First-principles data

## orthorhombic (oIII, Pca2_1) ZrO$_{2}$ with 3.12% of its oxygen sites left vacant without charge compensation, constrained to polar-phase (111) (ε$_{biaxial}$ = +2%), own most stable orientation, Zr$_{32}$O$_{62}$ per cell
HSE06 on r2SCAN+rVV10 geometries results
remark: not checked against measurements
calculated band gap (counting any defect levels): 2.13 eV

## wurtzite ZnO alloyed with Na and Al at 25% and 25% of the cation sites, respectively, σ = 0, Zn$_{24}$Na$_{12}$Al$_{12}$O$_{48}$ SQS (one configuration), homogeneous P reversal, wurtzite → h-BN-like → inverted wurtzite
HSE06 on r2SCAN+rVV10 geometries results
calculated band gap (at the transition state): 2.52 eV

## aluminum- and tungsten-codoped Hf$_{0.5}$Zr$_{0.5}$O$_{2}$, space group Pbcn (No. 60), cation-site fractions 12.5% Al and 6.25% W, cell and ions relaxed to zero stress, single Hf$_{13}$Zr$_{13}$Al$_{4}$W$_{2}$O$_{64}$ SQS cell
r2SCAN+rVV10 results
remark: not checked against measurements
calculated band gap (counting any defect levels): 2.95 eV

## Mg/Hf co-substituted wurtzite-type AlN with cation fractions x_Mg = 25% and x_Hf = 25% and the dopants segregated into completely filled [0001] columns, zero stress, Al$_{24}$Mg$_{12}$Hf$_{12}$N$_{48}$ supercell, homogeneous polarization switching via the layered hexagonal phase
HSE06 on r2SCAN+rVV10 geometries results
calculated band gap (at the transition state): 2.98 eV

## zinc blende Al0.75Sc0.25N with C on 4.17% of the anion sites and O on 4.17% of the anion sites, stress-free, one quasi-random Al36Sc12C2N44O2 cell
DFT-LDA results
remark: the same calculation in HSE06 missed its lab check
calculated band gap (counting any defect levels): 2.05 eV

## ZrO$_{2}$:Pr (Pca2₁, 6.25% cation-site substitution, 1.56% of O sites vacant for charge balance), no applied stress, Zr$_{30}$Pr$_{2}$O$_{63}$ quasirandom supercell (one configuration), homogeneous reversal via polar-spacer layer interchange
HSE06 on r2SCAN+rVV10 geometries results
remark: 4f levels left out
calculated band gap (at the transition state): 5.03 eV

## AbA–BcB stacking of bilayer WSSe with its Se-W-S sheets in Se-to-Se contact, layers pressed together at 2 GPa, registry given from bottom to top, anions as capital letters
r2SCAN+rVV10 results
remark: not checked against measurements
calculated band gap: 1.51 eV

## PtSSe-on-PtSe$_{2}$ bilayer, AbC AbC stacked, with the PtSSe layer ordered Se-Pt-S upward, bottom-up stacking notation, uppercase anions, strained into a commensurate 1×1 cell
rev-vdW-DF2 results
remark: not checked against measurements
calculated band gap: 0.51 eV

## ZB GaN containing 16.7% strontium and 16.7% titanium (cation basis), cell and ions relaxed to zero stress, single Ga$_{32}$Sr$_{8}$Ti$_{8}$N$_{48}$ SQS cell
HSE06 on r2SCAN+rVV10 geometries results
remark: this method missed its lab check
calculated band gap (counting any defect levels): 2.67 eV

## AbbA BaaB AccA CaaC-stacked 4-layer GaSe, site letters run upward through the stack, cations lowercase and anions uppercase
HSE06 on r2SCAN+rVV10 geometries results
remark: not checked against measurements
calculated band gap: 2.13 eV

## a parallel bilayer of GaS in AbbA BccB stacking, at -4% biaxial strain, sites lettered from the bottom, anions in capitals
HSE06 on r2SCAN+rVV10 geometries results
remark: not checked against measurements
calculated band gap: 3.16 eV